{"compound": "C2Sc5", "space_group": "R-3m, No. 166", "method": "r2SCAN meta-GGA", "remark": "the magnetic order is undecided", "magnetization M [μB per atom]": 0.14}
{"compound": "AuDyPt (102) surface", "space_group": "Pnma, No. 62", "method": "r2SCAN meta-GGA", "E_vac − E_F [eV]": 4.27}
{"compound": "O3Sr5", "space_group": "P21/m, No. 11", "method": "r2SCAN meta-GGA", "formation energy [eV atom⁻¹]": -2.17}
{"compound": "C3Mg4SeY2", "space_group": "P2/c, No. 13", "method": "r2SCAN meta-GGA", "formation energy [eV atom⁻¹]": -0.48}
{"compound": "CuSc2Te2F4", "space_group": "P21/c", "method": "r2SCAN+rVV10", "formation energy [eV atom⁻¹]": -2.78}
{"compound": "NaCl-type iron mononitride", "method": "r2SCAN meta-GGA", "formation energy [eV atom⁻¹]": 0.08}
{"compound": "CaO5SiTc", "space_group": "C2/c, No. 15", "method": "r2SCAN meta-GGA", "bulk modulus K [GPa]": 133}
{"compound": "Mg4MnNi2O8", "space_group": "Pmmn, No. 59", "method": "r2SCAN+U", "magnetization M [μB per atom]": 0.00}
{"compound": "A-site-ordered spinel Cr4CuInS8", "method": "r2SCAN meta-GGA", "bulk modulus K [GPa]": 92}
{"compound": "Ca6Pd5RhF24", "space_group": "Fmmm", "method": "HSE06 hybrid DFT", "theoretical density [g/cm^3]": 4.50, "decomposition energy ΔE_d (compound minus competing phases) [meV atom⁻¹]": 17}
{"compound": "KLaNa13O20Si4Tc", "space_group": "I-4, No. 82", "method": "r2SCAN meta-GGA", "decomposition energy ΔE_d (compound minus competing phases) [meV atom⁻¹]": 37}
{"compound": "lithium tetraiodoindate", "space_group": "P21/c, No. 14", "method": "r2SCAN meta-GGA", "clamped-ion permittivity ε_∞ computed with the r2SCAN functional": 4.08}
{"compound": "N6O2W5", "space_group": "P63/mmc, No. 194", "method": "HSE06 hybrid DFT", "volume per atom [A^3/atom]": 10.8}
{"compound": "AgCuO4Y2", "space_group": "Pmm2, No. 25", "method": "r2SCAN meta-GGA", "volume per atom [A^3/atom]": 13.2}
{"compound": "AlInO5Sr2", "space_group": "Pnma, No. 62", "method": "r2SCAN meta-GGA", "volume per atom [A^3/atom]": 14.5}
{"compound": "Nb2O7Tl2 (110) surface", "space_group": "Fd-3m, No. 227", "method": "r2SCAN meta-GGA", "remark": "perhaps lowered by a distortion", "surface energy σ [J/m²]": 0.73}